Computed values

Task: estimate the SevenNet-l3i5 (machine-learned potential) result for cubic CrRu2Ga (Fm-3m, no. 225) (remark: without LO-TO splitting).
Answer: highest Γ-point phonon frequency 228 cm⁻¹

Q: What does SevenNet-0+D3(BJ) (machine-learned potential) give for YZr2NbO8 (I-4)?
A: The C11 is 286.9 GPa, the C12 is 96.72 GPa, the C13 is 89.47 GPa, the C33 is 262.5 GPa and the C44 is 23.92 GPa.